Calculated properties

r²SCAN+rVV10 gives the reaction C2H5* → H* + C2H4(g) (β-hydride elimination; the group's β H atom goes to a surface Sb atom that is three or more bonds from its site) at two bonded surface atoms (In-C2H5 and bare Sb) on otherwise bare InSb(110) (1.80 nm² cell) a transition-state interatomic distance of the H–Sb bond made in the reaction of 1.76 Å, a R(C-H) in the transition-state geometry, bond broken of 2.03 Å, a TS bond length of the shorter of the two In–C bonds that are cleaved of 2.36 Å, a transition-state interatomic distance of the In–C bond broken in the reaction, larger of two values of 3.01 Å and a lower bound on the TS imaginary frequency of 229 cm^-1.